First-principles data

| compound | space group | system | method | result | measured |
|---|---|---|---|---|---|
| CaRuNiO6 | P312 | in the BaRuNiO6 lattice | SCAN+rVV10 | density of states N(E) averaged over approximately E_F ± 0.2 eV 0.368 states/eV per atom; spin polarization near E_F 100 %; maximum local spin moment 1.371 μB | - |
| BaCu2Ga | R-3m | - | SevenNet-l3i5 (machine-learned potential) | formation energy -0.24 eV/atom | - |
| Ti2NbSi2 | P4/mbm | - | OFR2 | density of states N(E) averaged over approximately E_F ± 0.2 eV 0.466 states/eV per atom | - |
| tetragonal scheelite bismuth vanadium tetraoxide | - | +2% strain applied along the [001] axis | r2SCAN | ε_s 99.9 | unstrained BiVO4 (C2/c): static permittivity 68 (ceramic, microwave frequency) |